formula, space group, system, theory, remark, surface energy per unit area [J/m²]
(1 0 0)-oriented InAg surface, C2/m, film 12.2 angstroms in thickness, r2SCAN, doubtful: it includes the strain energy of another functional's geometry, 0.61
(0 0 1)-oriented monoclinic GaInO3 surface, -, film 17.7 angstroms in thickness, rev-vdW-DF2, doubtful: it includes the strain energy of another functional's geometry, 1.56
(11-20)-oriented TaSi3C4 surface, P3m1, film 7.8 angstroms in thickness, RPBE, doubtful: it includes the strain energy of another functional's geometry, 2.07
(1 1 0)-oriented β-PbLi surface, Pm-3m, film 12.4 angstroms in thickness, PBE, doubtful: it includes the strain energy of another functional's geometry, 0.42
VWGe2Si2, Cmmm, "(010) surface, 8.0 Å film", PET-OMat-S (machine-learned potential), -, 1.57
(11-20)-oriented Li2FCl surface, P3m1, film 14.2 angstroms in thickness, r2SCAN, -, -0.05
(1 1 0)-oriented SnPbTe2 surface, P4/mmm, film 19.4 angstroms in thickness, PET-OMAD-S (machine-learned potential), -, 0.20
(1 0 0)-oriented orthorhombic zinc silicon nitride surface, Pna2_1, film 10.5 angstroms in thickness, PET-MAD-S 1.6 (machine-learned potential), -, 2.07
(1 0 0)-oriented NiTiGeSi surface, Pmn2_1, film 5.8 angstroms in thickness, r2SCAN, -, 1.29
(11-20)-oriented CdPbSSe surface, P3m1, film 4.1 angstroms in thickness, rVV10, doubtful: it includes the strain energy of another functional's geometry, 0.45
(1 0 0)-oriented MgLiAs surface, P4/nmm, film 11.8 angstroms in thickness, PBE+D3(BJ), doubtful: it includes the strain energy of another functional's geometry, 1.12
(1 1 0)-oriented Ru2TiTa surface, P4/mmm, film 6.5 angstroms in thickness, PBEsol, -, 2.60